Simulation summary

Formula; Symmetry; Case; Method; Result; lab value
geikielite (magnesium titanate); -; -; DFT (r2SCAN); "unit-cell parameter a 5.055 Å; lattice parameter c 13.87 Å; ρ 3.903 g/cc; nearest-neighbor distance averaged over all atoms 1.906 Å; distance from magnesium to the closest atom in its first coordination shell 2.044 Å; distance from magnesium to the furthest atom in its first coordination sphere 2.148 Å"; a = 5.054, c = 13.898 Å (geikielite, ilmenite type, 299 K, X-ray diffraction), density = 3.84 g/cm³ (rhombohedral)
O2SeSnV4; P-6m2, hexagonal; -; MS2; density of states within about 0.2 eV of the Fermi energy 0.430 states/eV per atom; -
magnesium peroxide (MgO2); Pa-3, cubic; -4.5% biaxial strain in the (001) plane; optB88-vdW; cell volume per atom 9.0 Å³ per atom; -
AlLaSn; P63/mmc; -; SevenNet-0 (machine-learned potential); "G_VRH 16.59 GPa; E_VRH 45.32 GPa; single-crystal elastic constant C11 88.74 GPa; single-crystal elastic constant C12 57.60 GPa; single-crystal elastic constant C13 39.89 GPa; single-crystal elastic constant C33 66.62 GPa"; -